{"compound": "ZnN6", "space_group": "P21/c", "system": "+0.75% uniaxial strain along [010]", "method": "HSE06+D3(BJ)", "calculated minimum direct band gap [eV]": 5.385}
{"compound": "BHfNaO4", "space_group": "I-4", "method": "LDA+U", "calculated minimum direct band gap [eV]": 4.106}
{"compound": "AlK3P2", "space_group": "Ibam", "system": "+0.8% (001) biaxial strain", "method": "DSH", "calculated minimum direct band gap [eV]": 1.985}
{"compound": "Ag2CdSiSe3Te", "space_group": "Cm", "system": "-3% biaxial strain in the (100) plane", "method": "HSE06", "calculated minimum direct band gap [eV]": 1.237, "ΔE vs. the undeformed cell [meV atom⁻¹]": 10.84, "mean biaxial stress (tension positive) [GPa]": -2.050}